Simulation summary

| Compound | Space group | Method | Mean atomic volume [Å³/atom] |
|---|---|---|---|
| Ga₂SbTe₄ | P4/nnc | r2SCAN+rVV10 | 32.2 |